Am2Ta2O7 in Fd-3m by r2SCAN -> λ_dip (reflectance) 640 nm, dip reflectance 8 %
ThB₁₂ in Fm-3m, cubic by r2SCAN -> C_abs/V of a small sphere in water (400–700 nm) 15 μm²/μm³, C_abs/V of a small sphere in water (700–1350 nm) 15 μm²/μm³
LaIr₆Ge₄ in P-6m2, hexagonal by r2SCAN -> real part of the dielectric constant at a wavelength of 633 nm 11, ε″(633 nm) 21
YCoPdGe₂ in I-4m2, tetragonal by r2SCAN -> electric field gradient V_zz at Y -1.21 ×10²¹ V/m², Y-site field-gradient asymmetry parameter 0.05, electric field gradient V_zz at Co -0.23 ×10²¹ V/m², Co-site field-gradient asymmetry parameter 0.40, abs(C_Q) for Co 2.33 MHz, frequency of the uppermost Co NQR line 0.491 MHz
MgPd₁₄As in Amm2, orthorhombic by r2SCAN -> N(E_F) 1.08 per eV per atom
SrIn2SnO6 in R3, 119Sn Mössbauer spectrum by r2SCAN -> isomer shift (IS) at the Sn site relative to CaSnO₃ or SnO₂ 0.23 mm/s, quadrupole splitting (QS) at the Sn site -0.14 mm/s, electric field gradient V_zz at Sn 1.74 ×10²¹ V/m², Sn-site field-gradient asymmetry parameter 0.00
TlH₆As₃O₁₁ in C2/m, monoclinic by r2SCAN -> mean Bader charge on thallium atoms 0.88 e, mean Bader charge on hydrogen atoms 0.66 e, mean Bader charge on arsenic atoms 2.86 e, mean Bader charge on oxygen atoms -1.22 e
Rb₂LaYTe₄ in P2/m, monoclinic by r²SCAN+rVV10 -> computed bandgap energy 1.75 eV